DFT results

* LaNbSe4 (space group P2/c, No. 13): PBEsol (remark: doubtful) direction-averaged hole mass mh (harmonic mean) 0.356 m₀
* RbKCaH4 (space group I4mm): rev-vdW-DF2 formation enthalpy -0.40 eV atom⁻¹
* KMg4SbBi2 (space group P4/mmm, No. 123), +0.8% uniaxial strain along [001]: HSE06 cell parameter a 4.738 Å, cell parameter along the c axis 11.31 Å, ρ_calc 4.422 g/cm3, average nearest-neighbour interatomic distance 3.041 Å, shortest K nearest-neighbour distance 3.989 Å, largest K–ligand distance in the first coordination shell 4.738 Å
* MnFePt4Ni4 (space group P2/m): LDA (remark: not the ground state; doubtful: it includes the strain energy of another functional's geometry) enthalpy of mixing ΔH_mix from the R-3m end members FePt2Ni2 and MnPt2Ni2 4.594 meV per atom
* SnSiO4 (space group Cmmm), +2% biaxial strain in the (010) plane: OFR2 volume per atom 10.3 Å³/atom
* kotulskite (PdTe) (space group P63/mmc), -2.4% biaxial strain in the (10-10) plane: r2SCAN (remark: without LO-TO splitting) top zone-centre optical mode 192 cm-1
* Mg3IrAu2 (space group P4/mmm, No. 123): PBEsol volume per atom 16.3 Å³/atom
* Zn5S3Te2 (space group C2, No. 5): r2SCAN (remark: without LO-TO splitting) top zone-centre optical mode 309 cm-1
* Sr3AsClBr2 (space group P4/mmm): PET-MAD-S 1.6 (machine-learned potential) incompressibility 32 GPa
* Zn4S2SeTe (space group Pm), +1.6% uniaxial strain along [100]: DD-RSH-CAM calculated minimum direct energy gap 2.302 eV
* Na2Li2ZrO4 (space group C2/m, No. 12): RPA@r2SCAN formation enthalpy -2.53 eV atom⁻¹
* L12-ordered NiPt3: TM volume per atom 14.0 Å³/atom
* Cs3LaY2S6 (space group Cm, No. 8): DD-r2SCANH calculated minimum direct energy gap 4.378 eV
* B7NP6 (space group I-4m2, No. 119): PBEsol electron band mass 0.32 m₀
* LaPtSb (space group F-43m): HSE06 calculated minimum direct energy gap 0.812 eV
* Zr6PtSb2 (space group P-62m, No. 189), +3.6% biaxial strain in the (11-20) plane: PBEsol (remark: without LO-TO splitting) top zone-centre optical mode 218 cm-1
* RhAu (space group P4/mmm, No. 123): RPA@PBEsol (remark: doubtful: it includes the strain energy of another functional's geometry) ΔE_mix vs. Fm-3m Au and Fm-3m Rh 247.7 meV per atom
* NaMgBN2 (space group I-4m2, No. 119): r2SCAN ε(0) 5.7
* Al4N2PAs (space group Pmm2, No. 25): PET-MAD-S 1.6 (machine-learned potential) volume per atom 15.2 Å³/atom
* LaAlTa2O8 (space group Cmmm): mBEEF calculated band gap 3.13 eV
* PtAuBi3 (space group P2_1/m, No. 11): HSE06 DOS within ~0.2 eV of EF 0.347 states/eV per atom
* wurtsalt ZnZrN2 (space group P3m1, No. 156), +3% biaxial strain in the (0001) plane: r2SCAN cell parameter a 3.379 Å, cell parameter along the c axis 5.201 Å, ρ_calc 5.960 g/cm3, average nearest-neighbour interatomic distance 2.059 Å, shortest Zr nearest-neighbour distance 2.160 Å, largest Zr–ligand distance in the first coordination shell 2.370 Å
* Zn3Al (space group C2/m, No. 12): HISS volume per atom 15.5 Å³/atom
* Li2TlP (space group Fm-3m, No. 225): HSE06 (remark: doubtful: the gap is so narrow that the bands may be crossed or inverted) calculated minimum direct energy gap 0.136 eV